At the DFT (r2SCAN) level, Mg2B24C (P-4n2) (at 300 K) shows a phononic part of the thermal conductivity for heat flow along the crystallographic a axis of 9.4 W/mK, a phonon thermal conductivity along b of 9.4 W/mK and a κph ∥ c of 17 W/mK.
At the DFT (r2SCAN) level, LiBiF6 (R-3) (at 300 K) shows a phononic part of the thermal conductivity for heat flow along the crystallographic a axis of 1.7 W/mK, a phonon thermal conductivity along b of 1.7 W/mK and a κph ∥ c of 2.0 W/mK.
At the r2SCAN+U level, NiSbAsO6 (P-31c, #163) (at 600 kelvin) shows a phononic part of the thermal conductivity for heat flow along the crystallographic a axis of 6.7 W/mK, a phonon thermal conductivity along b of 6.7 W/mK and a κph ∥ c of 4.5 W/mK.
Measurements on PbTiO3 (P4mm) find a thermal conductivity of 2 W/(m K) (single crystal). At the r2SCAN+rVV10 level, PbTiO3 (R-3, #148) (at 300 kelvin) shows a lattice component of thermal conductivity (κl) of 4.8 W/mK, a lattice thermal conductivity without isotope scattering of 4.8 W/mK, a κph with boundary scattering for 100 nm grains of 3.3 W/mK, a lattice component of thermal diffusivity of 2.2 mm²/s, a constant-volume volumetric heat capacity ρc_v of 2.15 MJ/(m³ K) and a heat-capacity-weighted anharmonic linewidth (% of frequency) of 3.7.
At the DFT (r2SCAN) level, Sr2RhRuO6 (R-3, #148) (at 300 kelvin) shows a phononic part of the thermal conductivity for heat flow along the crystallographic a axis of 2.0 W/mK, a phonon thermal conductivity along b of 2.0 W/mK and a κph ∥ c of 2.1 W/mK.
At the DFT (r2SCAN) level, ScSeS (P-1, #2) (at 600 kelvin) shows a lattice component of thermal conductivity (κl) of 1.4 W/mK, a lattice thermal conductivity without isotope scattering of 1.4 W/mK, a κph with boundary scattering for 100 nm grains of 1.3 W/mK, a lattice component of thermal diffusivity of 0.75 mm²/s, a constant-volume volumetric heat capacity ρc_v of 1.89 MJ/(m³ K) and a heat-capacity-weighted anharmonic linewidth (% of frequency) of 6.0.
At the DFT (r2SCAN) level, BiCuO3 (P21/c) (at 300 K) shows a phononic part of the thermal conductivity for heat flow along the crystallographic a axis of 3.3 W/mK, a phonon thermal conductivity along b of 4.4 W/mK and a κph ∥ c of 1.9 W/mK.
According to DFT (r2SCAN), PKU-5 (Al4B6O15) (at 600 K) has a lattice component of thermal conductivity (κl) of 6.5 W/mK, a lattice thermal conductivity without isotope scattering of 6.5 W/mK, a κph with boundary scattering for 100 nm grains of 4.9 W/mK, a lattice component of thermal diffusivity of 1.9 mm²/s, a constant-volume volumetric heat capacity ρc_v of 3.41 MJ/(m³ K) and a heat-capacity-weighted anharmonic linewidth (% of frequency) of 1.9.
According to DFT (r2SCAN), Rb2NaAl3F12 (P21/m, #11) (at 300 kelvin) has a phononic part of the thermal conductivity for heat flow along the crystallographic a axis of 1.1 W/mK, a phonon thermal conductivity along b of 1.9 W/mK and a κph ∥ c of 1.5 W/mK.
At the DFT (r2SCAN) level, SrPt(BO3)2 (R-3, #148) (at 300 kelvin) shows a phononic part of the thermal conductivity for heat flow along the crystallographic a axis of 12 W/mK, a phonon thermal conductivity along b of 12 W/mK and a κph ∥ c of 5.7 W/mK.
At the DFT (r2SCAN) level, Li3TaO4 (P2/c, #13) (at 300 kelvin) shows a lattice component of thermal conductivity (κl) of 2.8 W/mK, a lattice thermal conductivity without isotope scattering of 2.8 W/mK, a κph with boundary scattering for 100 nm grains of 2.1 W/mK, a lattice component of thermal diffusivity of 0.85 mm²/s, a constant-volume volumetric heat capacity ρc_v of 3.35 MJ/(m³ K) and a heat-capacity-weighted anharmonic linewidth (% of frequency) of 4.6.
According to r2SCAN+U+rVV10, CdI2-type MnI2 (at 300 kelvin) has a phononic part of the thermal conductivity for heat flow along the crystallographic a axis of 2.6 W/mK, a phonon thermal conductivity along b of 2.6 W/mK and a κph ∥ c of 0.58 W/mK.
At the DFT (r2SCAN) level, perovskite CuSeO3 (Pnma) (at 600 K) shows a phononic part of the thermal conductivity for heat flow along the crystallographic a axis of 2.5 W/mK, a phonon thermal conductivity along b of 3.5 W/mK and a κph ∥ c of 2.1 W/mK.
At the DFT (r2SCAN) level, CaCu3Ga2Sb2O12 (Pn-3, #201) (at 600 kelvin) shows a lattice component of thermal conductivity (κl) of 4.4 W/mK, a lattice thermal conductivity without isotope scattering of 4.4 W/mK, a κph with boundary scattering for 100 nm grains of 3.5 W/mK, a lattice component of thermal diffusivity of 1.2 mm²/s, a constant-volume volumetric heat capacity ρc_v of 3.70 MJ/(m³ K) and a heat-capacity-weighted anharmonic linewidth (% of frequency) of 3.6.
At the r2SCAN+rVV10 level, BaAl2Se4 (Cccm, #66) (at 600 kelvin) shows a phononic part of the thermal conductivity for heat flow along the crystallographic a axis of 2.2 W/mK, a phonon thermal conductivity along b of 1.0 W/mK and a κph ∥ c of 0.84 W/mK.
At the r2SCAN+rVV10 level, TeO3 (C2/m, #12) (at 600 kelvin) shows a lattice component of thermal conductivity (κl) of 16 W/mK, a lattice thermal conductivity without isotope scattering of 17 W/mK, a κph with boundary scattering for 100 nm grains of 9.4 W/mK, a lattice component of thermal diffusivity of 5.9 mm²/s, a constant-volume volumetric heat capacity ρc_v of 2.76 MJ/(m³ K) and a heat-capacity-weighted anharmonic linewidth (% of frequency) of 1.6.